| crystal | space group | system | measured | functional | remark | result |
|---|---|---|---|---|---|---|
| AgCu3Ir | No. 8 | - | - | LDA | doubtful: it includes the strain energy of another functional's geometry | formation energy 0.13 eV atom⁻¹ |
| ordered AgInSe0.5S1.5 | No. 5 | (001)-plane biaxial strain: +1.5% | - | HSE06 | without LO-TO splitting | highest-frequency Γ mode without LO–TO splitting 317 cm-1 |
| AlIn3N6Sc2 | No. 156 | - | - | r2SCAN | - | V/N 11.5 Å^3/atom |
| In2Al2NSb3 | Amm2 | - | - | HSE06 | doubtful: the gap is so narrow that the bands may be inverted | electron effective mass 0.40 mₑ |
| CdPSb | No. 156 | - | - | optB88-vdW | doubtful | Fermi-surface average of v_F 7.295 10⁵ m/s |
| CoGaGe | No. 216 | - | - | LDA | - | formation energy -0.25 eV atom⁻¹ |
| MnNa2O2 | No. 164 | - | - | PBEsol | - | magnetization M 0.83 Bohr magnetons per atom |
| Si6WZr2 | No. 21 | - | - | r2SCAN | - | density ρ 6.425 g/cm³; mean nearest-neighbor separation 2.582 Å; a-axis length 4.852 Å; unit cell dimension b 8.515 Å; c 6.691 Å; mean bond length between the Zr site and its 10 nearest neighbours 2.768 Å |
| Cs2I4Mg | No. 139 | - | - | r2SCAN | doubtful: two programs disagree under PBEsol | direction-averaged hole mass m_h (harmonic mean) 0.936 mₑ |
| AgF2 | P21/c | +1% biaxial strain in the (001) plane, other dimensions held | - | HSE06 | - | minimum optical phonon frequency ω_min at the Γ point (imaginary modes negative) -400.3 cm-1 |
| BaSrCa2O2Te2 | P3m1 | - | - | PBEsol | - | formation energy -2.07 eV atom⁻¹ |
| ZnSc4Zr | P4/mmm | - | - | rMS-RPBEl | - | DOS near E_F (about ±0.2 eV) 1.144 states/eV per atom |
| Hf2SSe5Zr | No. 8 | - | - | GW (G0W0@HSE06) | - | calculated energy band gap 1.51 eV |
| Ag3Al2AuLa2Mg2 | No. 5 | - | - | HSE06 | - | DOS near E_F (about ±0.2 eV) 0.612 states/eV per atom |
| Ag2AlAu2 | No. 139 | - | - | LDA+SOC | - | DOS near E_F (about ±0.2 eV) 0.272 states/eV per atom |
| GeW | No. 198 | [111] axis strained uniaxially by -3% | - | SevenNet-l3i5 (machine-learned potential) | without LO-TO splitting | highest-frequency Γ mode without LO–TO splitting 246 cm-1 |
| MgSe3Zn2 | No. 8 | - | - | PBEsol | - | electron effective mass 0.12 mₑ |
| ordered Sc0.2Ga0.4Al0.4N | No. 160 | (0001)-plane biaxial strain: -0.5% | - | HSE12 | - | minimum optical phonon frequency ω_min at the Γ point (imaginary modes negative) 65.10 cm-1 |
| FrO4Rb2Ta | No. 121 | keeping the FrK2TaO4 lattice | - | r2SCAN | without LO-TO splitting | highest-frequency Γ mode without LO–TO splitting 854 cm-1 |
| Bi2In3 | No. 12 | - | - | SG4 | doubtful: it relaxed to a cell whose proportions differ from the given one's by over 8% | DOS near E_F (about ±0.4 eV) 0.419 states/eV per atom |
| SiO2 (silicon(IV) oxide) | No. 5 | [100] axis strained uniaxially by +0.75% | unstrained SiO2 (amorphous, fused silica): band gap 9.0 eV (298 K) | r2SCAN | - | calculated energy band gap 6.51 eV |
| alpha-divanadium pentoxide | - | [010], [100] shear strain component = +1.5% | - | PBEsol | - | strain energy per atom 0.377 meV/atom; shear stress component 0.636 GPa |
| NiP2V | No. 194 | - | - | PBEsol | - | V/N 12.6 Å^3/atom |
| CHf2Zr2 | No. 164 | - | - | r2SCAN | - | formation energy -0.46 eV atom⁻¹ |
| AsInSb2Se2Te4 | No. 6 | - | - | HSE06+D3(BJ) | doubtful: it includes the strain energy of another functional's geometry | formation energy -0.17 eV atom⁻¹ |
| AsPPdRb2 | No. 11 | (001)-plane biaxial strain: +1.2% | - | HSE06 | - | calculated energy band gap 1.71 eV |
| Cs2F6RbSb | No. 225 | - | - | PBEsol | - | formation energy -2.60 eV atom⁻¹ |
| HfSe | I41md | on the lattice of HfS | - | PET-OMat-S (machine-learned potential) | without LO-TO splitting | highest-frequency Γ mode without LO–TO splitting 276 cm-1 |
| Cd2Sc3InO8 | R-3m | - | - | r2SCAN | - | V/N 13.2 Å^3/atom |
| N2NbY | No. 194 | - | - | HISS | - | calculated energy band gap 0.47 eV |
| wurtzite-stannite Ag2S4SiZn | - | - | - | r2SCAN | - | electron effective mass 0.23 mₑ |
| Br6Cu2Mo | No. 148 | (0001)-plane biaxial strain: -1.2% | - | rVV10 | - | minimum optical phonon frequency ω_min at the Γ point (imaginary modes negative) 41.94 cm-1 |